Calculated properties

cubic FeIrRhSc(110) surface in F-43m, no. 216, slab thickness = 4.4 Å
functional: PBEsol+SOC
E_surf: 1.7 J m-2

C4Ta3Ti, (11-20) slab, around 8 Å thick, {110} surface in the parent cubic setting, substitutional V on the outermost Ta sites
functional: HSE06
density of states within about 0.2 eV of the Fermi energy: 0.297 states/eV per atom

magnesium metasilicate post-perovskite, Ag-on-Si substitution (AgSi), 1 out of 6
functional: AM05
calculated maximum gap around the Fermi energy: 3.156 eV
calculated ε(lowest unoccupied) − ε(highest occupied): 0.000 eV
experiment: undoped MgSiO3 (enstatite, Pbca): band gap = 8.8 eV (300 K, normal-incidence specular reflectance)

rhombohedral GaIn8Sn6(10-11) surface in R-3, no. 148, slab thickness = 13.6 Å
functional: r2SCAN
vacuum work function: 4.1 eV

rhombohedral BiSSc2 in R-3m, no. 166, Cl-on-S substitution (ClS), 1 out of 7
functional: PBEsol
energy of substitution: 1.3 eV

tetragonal MoSc2Si2(100) surface in P4/mbm, no. 127, slab thickness = 6.7 Å
functional: HSE06
vacuum work function: 3.7 eV

monoclinic CaIn2Ni2 in C2/m, no. 12
functional: r2SCAN+rVV10
E_form: -0.3 eV/atom

inverse trirutile O6V2W(100) surface, slab thickness = 9.3 Å
functional: SOGGA
remark: doubtful: it includes the strain energy of another functional's geometry
E_surf: 1.1 J m-2

monoclinic AsGa2In2N3 in Cm, no. 8
functional: PET-OMat-S (machine-learned potential)
Voigt–Reuss–Hill shear modulus: 44.17 GPa
isotropic Young's modulus in the Voigt–Reuss–Hill (VRH) scheme: 113.7 GPa
polycrystalline Poisson's ratio ν (Hill average): 0.286
theoretical Vickers hardness (H_v, empirical model): 6.670 GPa
longitudinal acoustic velocity (polycrystalline average): 4.925 km s⁻¹
aggregate shear-wave velocity V_S: 2.694 km s⁻¹

FeCu8 in I4/mmm
functional: r2SCAN
remark: not the ground state
length of lattice vector a: 7.654 Å
c: 3.560 Å
density ρ: 8.986 g/cm^3
mean distance to the closest neighbouring atom: 2.531 Å
min. internuclear distance: 2.529 Å

rhombohedral Ag2Cu5(11-20) surface in R-3m, no. 166, slab thickness = 6.7 Å
functional: LDA
remark: doubtful: it includes the strain energy of another functional's geometry
E_surf: 1.5 J m-2

cubic Au (gold) in Im-3m, no. 229, substitutional Rh (RhAu), 1 out of 32
functional: HSE06
energy of substitution: 0.6 eV